Simulation summary

crystal	symmetry	case	functional	remark	result
MgHfZrPd	P4mm, No. 99	-	MGGAC	-	mean density of states in a window of roughly ±0.2 eV centred on EF 0.505 states/eV per atom; mean Fermi velocity ⟨vF⟩ 4.970 10⁵ m/s
MgSnIn4S8	R3m	-	HSE06	-	mean density of states in a window of roughly ±0.4 eV centred on EF 0.117 states/eV per atom
alpha-quartz germanium(IV) oxide	-	Cd substitutional on Ge, 1 in 9	PBEsol	-	substitutional energy 6.54 eV
Ru7IrSi8	Fmmm	neutral Ru vacancy (site 2 of 3), 32-atom cell, from the pure elements	HSE06	doubtful: it includes the strain energy of another functional's geometry	energy of formation 2.23 eV
Au₅AgGa₂	I4/mcm, No. 140	neutral vacant Au site (6-fold site), 32-atom cell	WC	-	mean density of states in a window of roughly ±0.4 eV centred on EF 0.278 states/eV per atom
LaNiGe	P4/nmm, No. 129	-	mBEEF	-	mean density of states in a window of roughly ±0.2 eV centred on EF 0.730 states/eV per atom
Cd₂SSe (11-20)	P3m1, No. 156	8.4 Å film	vdW-DF-cx	-	conduction band minimum below the vacuum level 4.38 eV
RaAg₂SiSe₄	I222, No. 23	-	HLE16	-	electron effective mass m* 0.31 m_0